Computed values

| Compound | Space group | Case | Functional | Remark | Result |
|---|---|---|---|---|---|
| orthorhombic CdSc$_{2}$S$_{4}$ | Ama2 | - | DFT-LDA | - | calculated density 3.698 g/cm³; average nearest-neighbor distance ⟨d$_{NN}$⟩ 2.468 Å; length of lattice vector a 7.449 Å; b 7.814 Å; lattice constant c 10.20 Å |
| tetragonal BaSrTi$_{2}$O$_{6}$ | P4/mmm | - | SCAN | - | conduction-band effective mass 0.62 mₑ |
| orthorhombic SiGe | Pmma | under 6 GPa pressure | DFT (PBEsol) | - | length of lattice vector a 3.844 Å; b 3.856 Å; lattice constant c 5.430 Å; calculated density 4.156 g/cm³; average nearest-neighbor distance ⟨d$_{NN}$⟩ 2.338 Å; minimum first-shell distance around Si 2.319 Å |
| InGaAlN3 | P3m1 | -2.25% biaxial strain in the (0001) plane | DFT (PBE) | - | length of lattice vector a 3.218 Å; lattice constant c 8.245 Å; calculated density 5.695 g/cm³; average nearest-neighbor distance ⟨d$_{NN}$⟩ 1.953 Å; minimum first-shell distance around Ga 1.970 Å; maximum first-shell bond length around gallium 1.976 Å |
| TaNbSe5 | Cmcm | at 1 GPa | r2SCAN meta-GGA | - | maximum first-shell bond length around niobium 2.473 Å; dilatation ΔV/V -2.204 % |
| cubic LaAlO$_{3}$ | - | -1% (111) biaxial strain | DFT (PBE) | doubtful | hole effective mass (harmonic mean over directions) 0.852 mₑ |
| tetragonal Mn$_{4}$Ta$_{4}$Si$_{7}$ | I4/mmm | - | DFT (PBE) | - | net magnetic moment μ 0.29 μ_B/atom |
| cubic MoSTe | F-43m | - | r2SCAN meta-GGA | - | mean density of states in a window of roughly ±0.4 eV centred on E$_{F}$ 0.666 states/eV per atom |
| monoclinic Sr$_{2}$PtPd$_{3}$As$_{4}$ | Cm | -1.2% (001) biaxial strain | DFT (PBE) | - | mean atomic volume 20.4 Å^3/atom |
| TiSSe | - | sheet, +2.4% uniaxial strain in its plane, at right angles to a shortest lattice vector | LDA (VWN) | - | mean density of states in a window of roughly ±0.2 eV centred on E$_{F}$ 0.256 states/eV per atom |
| TaNb4N5 | Cm | +3% biaxial strain in the (001) plane | PET-MAD-S 1.6 (machine-learned potential) | - | elastic strain energy 35.95 meV/atom; mean in-plane stress σ$_{∥}$ (positive = tensile) 17.32 GPa |
| SnSi5C6 | P3m1 | -0.75% biaxial strain in the (10-10) plane | GFN1-xTB (tight binding) | - | mean atomic volume 11.5 Å^3/atom |